First-principles data

PBE+rVV10L run on Mg₂ZnO₃ (space group P3̄m1), (101̄0) face, 10.4 Å film finished: ionization energy = 4.01 eV
PBE run on Ga₂NP (space group Pmn2₁), (100) face, 7.0 Å film finished: ionization energy = 5.45 eV
HSE03 run on ScSbSeTe₂ (space group R3m), 2D sheet, 2 layers (remark: doubtful) finished: ionization energy = 4.64 eV
PBE run on MgCoO2 (space group Pmn21), (100) surface, 4.9 Å film (remark: not the ground state) finished: ionization energy = 3.94 eV
PBE run on SiO₂ (space group Pna2₁), (100) face, 10.3 Å film finished: ionization energy = 6.96 eV; vs experiment: SiO2 (amorphous): ionisation energy = 9.4 eV
PBEsol run on ilmenite NaSbO₃, (112̄0) face, 10.7 Å film finished: ionization energy = 7.00 eV
r2SCAN+rVV10 run on 2H-WTe₂ (space group P6₃/mmc), 2D sheet, 3 layers finished: ionization energy = 4.78 eV
PBE run on ZrSiN₂O (space group Cc), (010) face, 8.6 Å film finished: ionization energy = 5.98 eV
PBEsol run on In2PAs (space group Pmn21), (100) surface, 8.6 Å film finished: ionization energy = 5.02 eV
LDA run on Y₂ScInN₄ (space group I4/mmm), (100) face, 11.9 Å film finished: ionization energy = 3.57 eV
PBEsol+D3 run on TlGa₃Ge₄Te₄ (space group Cm), 2D sheet, 1 layer (remark: doubtful) finished: ionization energy = 4.76 eV
revPBE+D3(BJ) run on Mg₂SnBr₆ (space group C2/m), 2D sheet, 2 layers finished: ionization energy = 6.25 eV
revPBE run on GeS, 2D sheet finished: ionization energy = 5.13 eV
PBE0@PBE run on CsCl, thin (110)-oriented layer, about 8 Å thick, with Ag for the outermost Cs finished: ionization energy = 8.29 eV
r2SCAN+rVV10 run on Zn₄SSe₂Te (space group P3m1), (112̄0) face, 10.0 Å film finished: ionization energy = 5.62 eV
r2SCAN run on YSc2InN4 (space group I4/mmm), (100) surface, 11.6 Å film finished: ionization energy = 3.87 eV